Simulation summary

Q: What does PET-OMat-S (machine-learned potential) give for tetragonal V2Ni4Al3Ga3 (space group I4/mmm, No. 139)?
A: The formation energy is -0.40 eV atom⁻¹.

Q: What does optB86b-vdW give for rhombohedral TaHfC2 (space group R3m, No. 160)?
A: The formation energy is -0.64 eV atom⁻¹.

Task: estimate the HSE06 result for tetragonal ZrRh2Li (space group P4/mmm, No. 123).
Answer: formation energy -0.78 eV atom⁻¹

Q: What does r2SCAN+D3(BJ) give for CuCd2As2O8 (space group P-1)?
A: The formation energy is -1.34 eV atom⁻¹.